DFT results

* Ga2NAs (No. 8), neutral Ga-site vacancy (next to 2 N), 32-atom simulation cell: r2SCAN largest shift of a host atom 0.531 Å
* Sn4Ge5Si7 (Cm), neutral Ge interstitial, 32-atom cell: r2SCAN largest shift of a host atom 0.205 Å
* LaY5As6 (C2/m), neutral He interstitial, 36-atom cell: r2SCAN largest shift of a host atom 0.083 Å
* BaNi4Au8 (No. 139), neutral O in an interstitial position, 26-atom simulation cell: r2SCAN largest shift of a host atom 0.281 Å
* GaAl3P3As (Cm), neutral Cu interstitial, 32-atom cell: r2SCAN largest shift of a host atom 0.094 Å
* Li2MgCdBi2 (No. 115), neutral Li interstitial, 24-atom simulation cell: r2SCAN largest shift of a host atom 0.135 Å
* Ba2SrAg6 (No. 162), neutral H in an interstitial position, 27-atom simulation cell: r2SCAN largest shift of a host atom 0.098 Å
* ordered Sn0.375Ge0.4375Si0.1875 (No. 6), neutral Si interstitial, 32-atom simulation cell: r2SCAN largest shift of a host atom 2.421 Å
* InBi4Se7 (No. 164), neutral In interstitial, 36-atom simulation cell: r2SCAN+D3(BJ) largest shift of a host atom 0.505 Å
* MgInBi (No. 216), neutral Mg interstitial, 24-atom simulation cell: r2SCAN largest shift of a host atom 0.114 Å
* CdZn4S5 (Cm), neutral H interstitial, 30-atom cell: r2SCAN largest shift of a host atom 0.420 Å
* CaGe2P2 (R-3m), neutral Ar interstitial, 35-atom cell: r2SCAN+rVV10 largest shift of a host atom 1.272 Å
* CuPt-ordered GaP0.5As0.5, neutral Li in an interstitial position, 28-atom simulation cell: r2SCAN largest shift of a host atom 0.064 Å
* La2CdZnAs2O2 (P-4m2), neutral F interstitial, 32-atom cell: r2SCAN (remark: doubtful: the cell, or its vacuum, may be too small for this result) largest shift of a host atom 0.606 Å
* Pt3AuZn2 (No. 123), neutral O in an interstitial position, 24-atom simulation cell: r2SCAN largest shift of a host atom 0.296 Å
* KLuO2 (No. 194), neutral K interstitial, 32-atom simulation cell: PBEsol largest shift of a host atom 0.449 Å